First-principles data

Within HSE06 (relaxed in HSE06), interstitial hydrogen in low-density amorphous InGaZnO4 (4.75 g/cm³) (N = 168 atoms, sample 2) (remark: a learned potential made the glass; the activation energy is too high, to judge by measurements) is found to have a percolation threshold energy for long-range hopping above the most stable site, charge state +1 of 1.76 eV.
H_i in a-In-Zn-O (In:Zn = 1:2) (N = 156 atoms, sample 4) was studied in r²SCAN (remark: a learned potential made the glass; the activation energy is too high, to judge by measurements), where its percolation threshold energy for long-range hopping above the most stable site, charge state +1 equals 1.15 eV.
oxygen vacancy in amorphous indium–gallium oxide (In:Ga atomic ratio 2:1) (N = 180 atoms, sample 3) was studied in DD-PBE0 (remark: a learned potential made the glass; not checked against measurements), where its percolation threshold energy for long-range hopping above the most stable site, charge state +2 equals 1.36 eV.
an O vacancy in amorphous In-Ga-Zn oxide (In:Ga:Zn = 2:1:2) (161-atom sample no. 2) was studied in HSE06 (relaxed in HSE06) (remark: a learned potential made the glass; not checked against measurements), where its percolation threshold energy for long-range hopping above the most stable site, charge state +2 equals 1.40 eV.
oxygen vacancy in amorphous indium–gallium oxide (In:Ga atomic ratio 1:5) (sample-averaged) was studied in HSE (remark: a learned potential made the glass; not checked against measurements), where its percolation threshold energy for long-range hopping above the most stable site, charge state +2 equals 1.57 eV.
Within HSE, vacant O site in amorphous In–Ga–Zn oxide (In:Ga:Zn = 2:1:3) (N = 162 atoms, sample 6) (remark: a learned potential made the glass; not checked against measurements) is found to have a percolation threshold energy for long-range hopping above the most stable site, charge state +2 of 1.30 eV.
H interstitial in 2:3:1 (In:Ga:Zn) amorphous In-Ga-Zn oxide (N = 174 atoms, sample 6) was studied in DD-PBE0 (remark: a learned potential made the glass; the activation energy is too high, to judge by measurements), where its percolation threshold energy for long-range hopping above the most stable site, charge state +1 equals 1.50 eV.
Within HSE, oxygen vacancy in amorphous gallium–zinc oxide (Ga:Zn atomic ratio 1:2) (N = 156 atoms, sample 7) (remark: a learned potential made the glass; not checked against measurements; corrected for the glass's own relaxation) is found to have a percolation threshold energy for long-range hopping above the most stable site, charge state +2 of 1.62 eV.